Calculated properties

MnMoF5 (C2/c)
functional: r2SCAN+U
effective hole mass along the crystallographic c axis: 1.9 m_e
effective hole mass mh along the reciprocal axis a*: 12 m_e
hole effective mass along the b axis: 17 m_e

orthorhombic Fe2Ge3Mn (Cmmm)
functional: DFT (r2SCAN)
elastic constant C44: 56.4 GPa
elastic constant C55: 49.7 GPa
elastic constant C66: 77.2 GPa

orthorhombic AcMoO3 (Imma)
functional: r2SCAN+U
energy offset ΔE to the next same-spin valence band: 0.00 eV

eldfellite-type NaO8S2V
functional: r2SCAN+U
me* along b: 6.9 m_e
electron m* (∥ a): 26 m_e

rhombohedral LaOF (R-3m)
functional: DFT (r2SCAN)
electron density-of-states effective mass: 6.1 m_e
effective density of states at the conduction band edge at 300 K: 3.7e+20 per cm³
energy separation to the next conduction band: 0.66 eV
hole effective mass mh*: 2.3 m_e
density of states effective mass of holes: 7.1 m_e
effective density of states at the valence band edge at 300 K: 4.8e+20 per cm³

orthorhombic CuNaS3Ti (Pnma)
functional: DFT (r2SCAN)
electron density-of-states effective mass: 4.0 m_e
effective density of states at the conduction band edge at 300 K: 2e+20 per cm³
energy separation to the next conduction band: 0.00 eV
hole effective mass mh*: 1.0 m_e
density of states effective mass of holes: 2.2 m_e
effective density of states at the valence band edge at 300 K: 8.1e+19 per cm³

LiAl5Se8 (P-42m)
functional: r2SCAN+rVV10
electron density-of-states effective mass: 0.60 m_e
effective density of states at the conduction band edge at 300 K: 1.2e+19 per cm³
energy separation to the next conduction band: 0.04 eV
hole effective mass mh*: 1.0 m_e
density of states effective mass of holes: 3.9 m_e
effective density of states at the valence band edge at 300 K: 2e+20 per cm³

triclinic Co2F5 (P-1)
functional: r2SCAN+U shifted to the HSE06 gap
refractive index in the long-wavelength limit: 1.71
high-frequency dielectric constant: 2.92
refractive index at a wavelength of 589 nm: 1.79
birefringence Δn at long wavelengths: 0.096
Δn(589 nm): 0.124
direct absorption edge (α = 1 μm⁻¹): 3.01 eV